Calculated properties

r2SCAN meta-GGA predicts that rock-salt SrO (space group Fm-3m) has a lattice thermal conductivity along a at 600 K by the Boltzmann equation in r2SCAN of 5.91 W/(m K), a lattice thermal conductivity along b at 600 K by the Boltzmann equation in r2SCAN of 5.91 W/(m K), a lattice thermal conductivity along c at 600 K by the Boltzmann equation in r2SCAN of 5.91 W/(m K), a free path beyond which half of the heat is carried at 600 K by the Boltzmann equation in r2SCAN of 39.7 nm, a mean lattice thermal conductivity with one isotope of each element at 600 K by the Boltzmann equation in r2SCAN of 5.91 W/(m K) and a share of the heat-carrying phonons' scattering that is by four-phonon collisions at 600 K by the Boltzmann equation in r2SCAN of 20.0 %.